Calculated properties

We ran LDA on NaAgC$_2$ (#123) and found that its calculated smallest direct gap is 1.270 eV. We ran HSE06 on OsP4 (C2221) and found that its calculated smallest direct gap is 1.779 eV. Measurements on OsP4 (h, triclinic, P-1) find a band gap of 0.6 eV (powder, 450 to 500 K, thermal gap, twice the resistivity activation energy, resistivity vs temperature). When germanium disulfide (#122) (-1.2% biaxial strain in the (110) plane) is calculated with HISS, the calculated smallest direct gap is 4.609 eV, the energy relative to the unstrained cell is 1.100 meV/atom and the mean in-plane stress, positive in tension is -0.614 GPa. When CaBi2SnO6 (R3) (+1% uniaxial strain along [11-20], other dimensions held) is calculated with HSE12, the calculated smallest direct gap is 4.824 eV, the energy relative to the unstrained cell is 0.648 meV/atom and the uniaxial stress, positive in tension is 1.334 GPa. We ran HSE06 on LaLu3O6 (Pmn21) (+1% biaxial strain in the (100) plane) and found that its calculated smallest direct gap is 3.969 eV. When RbScTe$_2$ (#194) (+1.6% biaxial strain in the (0001) plane) is calculated with DD-PBE0, the calculated smallest direct gap is 2.340 eV. When Al$_7$As$_3$Sb$_4$ (#160) is calculated with PBEsol, the calculated smallest direct gap is 0.445 eV. When MgCu$_2$GeTe$_4$ (#121) (at 2 GPa) is calculated with HSE06, the calculated smallest direct gap is 1.095 eV.